Calculated properties

With LAK on r²SCAN geometries, we obtain for Si3Ge (P-4m2) with As on 2.08% of the Si sites (7.5×10²⁰ cm⁻³) (ordered alloy, periodic array of neutral dopants, site beside 2 Si and 2 Ge, at the undoped r2SCAN lattice, site symmetry mm2, no spin-orbit coupling) (remark: not checked against measurements; another form is close in energy, and other methods may prefer it) a band velocity renormalization v/v_undoped at the Fermi surface (corrected for Brillouin-zone folding) of 0.98, a spectral weight of the unfolded band at the Fermi surface of 90 %, a proportion of the band's wavefunction weight on As sites at E = E_F of 5.4 % and a contribution of the replaced host atom to the band at the Fermi surface before doping of 1.5 %.

Calculations on Ir(Si) in beta-silicon nitride (P6₃/m) with HSE06 yield a nearest-neighbour Ir–N distance, charge state +1 of 1.81 Å, a displacement of Ir from the lattice site in charge state +1 of 0.29 Å, a nearest-neighbour Ir–N distance, charge state 0 of 1.86 Å, a displacement of Ir from the lattice site in charge state 0 of 0.37 Å, a nearest-neighbour Ir–N distance, charge state -1 of 1.94 Å and a displacement of Ir from the lattice site in charge state -1 of 0.34 Å.

Calculations on an O vacancy near the interface of Hf₀.₅Zr₀.₅O₂ on SiO₂ on Si(001) (1.7 Å into the amorphous SiO2 from interface 3, the second interface of SiO2 with Hf0.5Zr0.5O2, at a site bonded to 2 Si) with HSE06 (remark: one site in one model; shallow levels aren't counted) yield an equilibrium charge state at E_F = E_VBM of Si of 2 e and a most stable charge state for a Fermi level at the Si conduction-band edge of 0.00 e.

With r2SCAN, we obtain for diffusion of the Zr(Ni)-V(Ni) complex in MnP-type nickel monosilicide (path: the lowest for long-range travel along one line) (remark: not checked against measurements) a migration barrier of 2.22 eV.

With r²SCAN+rVV10//rev-vdW-DF2, we obtain for C₂H₄* → 2 CH₂* on Si-terminated Mo₃Si(110) (remark: not checked against measurements) a ΔE_r (each adsorbed species calculated separately) of 0.22 eV.

With r²SCAN+rVV10, we obtain for a full inhibitor layer of diethyl sulfide (bound by Et2S → Et2S*) on amorphous HfO₂ surface bearing 6.7 OH groups per nm² (A = 1.19 nm², θ = 2.5 molecules nm⁻²) (remark: one patch of a glass that a learned potential made; this layer may not form) a largest opening diameter after removal of the most weakly bound molecule of 5.6 Å, a van der Waals footprint of the molecules as a fraction of the surface area of 0.76, a diameter of the largest opening between the molecules of 3.6 Å and an average layer height above the surface, taken at the molecules' uppermost atoms of 3.2 Å.

Calculations on the gas-phase ligand exchange MoOCl3 + SiH2I2 → MoOCl2I + SiH2ClI with PBE0-D3(BJ)//ωB97X-D3(BJ) (remark: not checked against measurements) yield an enthalpy of reaction at 298 K of -22.4 kJ mol⁻¹.

Calculations on N2 adsorbed on bare Co(0001) (coverage 1.19 per nm², intact) with RPBE (remark: the same calculation in r2SCAN+rVV10 missed its lab check) yield an electronic adsorption energy ΔE_ads, exothermic negative of -0.16 eV.

With CCSD(T)//ωB97X-D3(BJ), we obtain for the electron-impact fragmentation of MoO(OH)₂ gas into the positive ion MoO(OH)⁺ and the negative ion OH⁻ (remark: not checked against measurements; some of this molecule's thresholds have a large triples correction; a ground state's spin is unsure) a thermochemical reaction threshold ΔE(0 K) of 10.58 eV.

With rev-vdW-DF2, we obtain for atomic chlorine adsorbed as a layer on Al-terminated Al₃Ti(110) (in-plane cell area 1.4 nm²) (remark: not checked against measurements; lies above a mixture of thinner and denser layers in rev-vdW-DF2) an E_f per adsorbate at 5.7 nm⁻² (average, referenced to Cl₂(g)) of -2.21 eV.

Calculations on a free pair of neutral carbon and silicon atoms (zero of energy at infinitely separated atoms, lowest electronic state obtained) with scalar-relativistic PBE0 (remark: not checked against measurements) yield a pair potential V(r) at r = 0.7 Å of 85.77 eV, a pair potential V(r) at r = 0.8 Å of 54.87 eV, a pair potential V(r) at r = 0.9 Å of 34.82 eV, a pair potential V(r) at r = 1 Å of 20.78 eV, a pair potential V(r) at r = 1.1 Å of 11.05 eV and a pair potential V(r) at r = 1.2 Å of 4.642 eV.

With RPBE//r²SCAN+rVV10, we obtain for the etch reaction MgCl2(s) + 2 N2H4(g) → MgCl2(N2H4)2(g) of bulk solid phase of MgCl₂ (R-3m) (remark: only r2SCAN+rVV10 has a lab check's verdict) an overall reaction energy, normalised to the number of atoms removed of -0.43 eV.

Calculations on the band of the antisymmetric deformation of CH3 bonded to N (mixed with the umbrella of CH3 bonded to N; 8 modes per cell) at the reacting site before the step O-H* + O-Hf(C5H5)(NMe2)2* → (O)2Hf(C5H5)(NMe2)* + HNMe2 (earlier: HfCp(NMe2)3 binds at O-H and loses NMe2 as HNMe2) on amorphous SiO₂ slab bearing 4.1 OH per square nanometer of surface (in-plane cell area of 1.5 nm²) with rev-vdW-DF2 (remark: not checked against measurements; one small patch, and a learned potential made the glass) yield an IR intensity per cell from the dynamic dipole normal to the surface of 13 km/mol.

Calculations on Hf₀.₅Zr₀.₅O₂:C (Pca2₁, C on 3.12% of cation sites) (zero stress, single Zr₁₆Hf₁₅CO₆₄ SQS cell, homogeneous polarization switching with polar and spacer layers interchanged) with r²SCAN+rVV10 yield a V_TS per cation of 33.95 Å3 and a computed E_g (at the transition state) of 4.4 eV.

Calculations on zb-Ga₀.₇₅Sc₀.₂₅N:B with B on 4.17% of cation sites (fully relaxed Ga₃₄Sc₁₂B₂N₄₈ supercell, one special quasi-random structure) with r²SCAN+rVV10 (remark: not checked against measurements) yield a ΔE relative to wurtzite of 43.9 meV per formula unit.

With RPBE on rescaled r²SCAN geometries, we obtain for an unsupported Ø 0.49 nm nanowire with [110] axial orientation, made of copper dialuminide (I4/mcm) (wire stoichiometry Al₇Cu₄, 11 atoms in the 1D unit cell, temperature 300 K, axial current flow) (remark: not checked against measurements; partly reconstructed from the ideal cut) a Sharvin conductance at a Fermi-level offset of -0.2 eV of 2.23 G₀, a Sharvin conductance at a Fermi-level offset of -0.1 eV of 2.38 G₀, a Sharvin conductance at a Fermi-level offset of +0.1 eV of 2.08 G₀ and a Sharvin conductance at a Fermi-level offset of +0.2 eV of 2.25 G₀.

With optB88-vdW//rev-vdW-DF2, we obtain for the (111) surface of Ni2Si (Pnma) (outer planes as cut: Ni/Ni/Ni/Ni at depths of 0.0/0.2/0.3/0.4 Å, axes: 5.0 × 3.7 × 7.0 Å) (remark: not checked against measurements) an E_surf (at mid-range chemical potentials) of 2.5 J m-2.

Calculations on the reaction CHC* → CH* + C* on Si-terminated tetragonal MoSi2(112) with rev-vdW-DF2 (remark: not checked against measurements; the surface itself rearranges) yield a ΔE_r (each adsorbed species calculated separately) of 0.61 eV.

Calculations on a free pair of neutral boron and silicon atoms (most stable electronic state found within the spin-unrestricted approach) with scalar-relativistic r²SCAN (remark: spin-contaminated, so the true ground state's may differ) yield a number of spin-up minus spin-down electrons with the atoms 1.3 Å apart of 1 and a number of spin-up minus spin-down electrons with the atoms 1.4 Å apart of 1.

With r²SCAN+rVV10, we obtain for SiH3(NEt2) adsorbed on bare CoSi2(111), ending in a Si-Co-Si trilayer (undissociated, 0.91 molecules/nm²) (remark: at best metastable, as a reacted form is lower in r2SCAN+rVV10) a shortest N-Si bond length between adsorbate and surface of 2.06 Å, a largest Δd(Si-N) on adsorption of 0.103 Å, a largest Δd(C-N) on adsorption of 0.058 Å and a largest Δd(Si-H) on adsorption of -0.012 Å.

Calculations on silver at the coincidence-lattice interface of copper (111) with the nitrogen-terminated (0001) face of WC-type TaN (solute at an Cu site, 2.9 Å from the interface plane, 0.66 nm² of interface per solute atom, matching 4:3 surface unit cells, rotated 30°, TaN at -0.6% and -0.6% strain) with r2SCAN (remark: not checked against measurements; an idealized interface, with no sites tried inside the TaN) yield a segregation energy from substitutional solution in bulk copper (negative when the solute is bound) of 0.05 eV.

Calculations on the etch step CHF3(g) → CHF2 (on 1 Mg and 1 O) + F (on 1 Mg) (CHF3 breaking its C-F bond) on clean MgO(100) (simulation cell of 1.41 nm²) with HSE06-D3(BJ)//r²SCAN+rVV10 yield a computed thin-slab bandgap (before the etch step, surface states included) of 4.87 eV, a vacuum-referenced highest occupied eigenvalue of the slab prior to the step of -6.11 eV, an E_LUMO (slab, before reaction, vs. vacuum) of -1.24 eV, a computed thin-slab bandgap (transition state, surface states included) of 4.41 eV and a computed energy gap E_g of the thin slab with its surface states after reaction, before product desorption of 4.86 eV.

Calculations on C on As's site in free-standing monolayer arsenene (buckled honeycomb) with HSE06 (remark: such values missed their lab check) yield a trap level E_t − E_v (+/0) of 0.13 eV, a donor ionization energy (+/0) of 2.15 eV, a (+1/0) charge transition level relative to the vacuum level of -5.73 eV, an acceptor ionization energy (0/-) of 1.97 eV, a trap depth E_c − E_t (0/-) of 0.30 eV and a (0/-1) charge transition level relative to the vacuum level of -3.88 eV.

Calculations on vacancy-compensated Gd-doped Pca2₁ ZrO₂, Gd on 6.25% of cation sites and vacancies on 1.56% of O sites ((001) epitaxial film, biaxial strain of 0%, alloy modelled by one Zr₃₀Gd₂O₆₃ SQS, spatially uniform switching via a tetragonal structure) with r²SCAN+rVV10 (remark: 4f levels left out) yield a V_TS per cation of 34.43 Å3 and a computed E_g (at the transition state) of 4.2 eV.

With CCSD(T)//ωB97X-D3(BJ), we obtain for ion-pair dissociation of gaseous Zr(NH₂) into Zr⁺ and NH₂⁻ by electron impact (remark: not checked against measurements; a ground state's spin is unsure; an atom's spin-orbit lowering may be too small) a thermochemical reaction threshold ΔE(0 K) of 9.94 eV.

With RPBE-D3//r²SCAN+rVV10, we obtain for PH₃ on unpassivated GaAs(110) (undissociated, 0.74 molecules/nm²) (remark: the same calculation in r2SCAN+rVV10 missed its lab check) an electronic adsorption energy ΔE_ads, exothermic negative of -0.62 eV.

Calculations on heavily doped GaAs (F-43m) with 3.7% substitution of As by Si ([Si] = 8.1×10²⁰ cm⁻³) (without spin-orbit coupling, periodic arrangement of neutral dopant atoms, undoped bulk r2SCAN cell dimensions) with r2SCAN (remark: the same calculation in HSE06 missed its lab check) yield a computed change in E_g with doping (host-like valence edge to host-like conduction edge) of -0.036 eV.

Calculations on the gas-phase dissociative ionization e⁻ + BCl2(StBu) → BCl2 + StBu⁺ (rearranged) + 2 e⁻ with ωB97M-V//ωB97X-D3(BJ) (remark: not checked against measurements) yield a thermochemical reaction threshold ΔE(0 K) of 10.77 eV.

With a mean-field microkinetic model on r²SCAN+rVV10//rev-vdW-DF2 (worse than guessing on published processes), we obtain for the Co(Me-amd)2/Al(CH₃)₃ thermal ALD process for CoAl on Al/Co-terminated CoAl(110) (doses: 10 Pa for 2 s then 100 Pa for 10 s, with 5 s purges, Me-amd: N,N'-dimethylacetamidinate) (remark: this model missed its lab check; the model has no sink for the precursor's carbon, so any that stays limits growth; the precursor may be bound too weakly, as this method favours another spin; the slab's lower magnetic state isn't used; no growth of CoAl, with solid C favoured; that may be false, as this functional puts deposition too far uphill; the co-reactant alone keeps depositing its own metal; not yet steady) a net Al growth per cycle at 300 °C of 0.52 atoms/nm² and a net Co growth per cycle at 300 °C of 0.00 atoms/nm².

Calculations on Ba₂ZrO₄ in the Ruddlesden-Popper structure ((001) thin film, -2% in-plane biaxial strain, I4/mmm, ideal Ruddlesden-Popper setting with a ≤ b) with PBEsol on r²SCAN+rVV10 geometries (remark: not checked against measurements) yield a mean Z*_aa(O) of -2.82 e, an average O Born charge Z* parallel to b of -2.82 e and an average Born effective charge of O along the c axis of -2.72 e.

Calculations on gaseous Ru(acac)(CO)⁻ (anion of: (acetylacetonato)(carbonyl)ruthenium) with ωB97M-V//ωB97X-D3(BJ) (remark: a ground state's spin is unsure) yield a spin multiplicity of the lowest electronic state of 3.

With HSE06-D3(BJ)//r²SCAN+rVV10, we obtain for the reaction O-H* + SiH2Cl2 → O-SiH2Cl* + HCl on amorphous Al2O3 with 7.2 OH per nm² (1.11 nm² cell) (remark: r2SCAN+rVV10 missed its lab check on barriers; one patch of a glass that a learned potential made; other bonds change too; the saddle covers only part of the step; the slab has a lower form) a TS energy relative to separated reactants of -1.04 eV.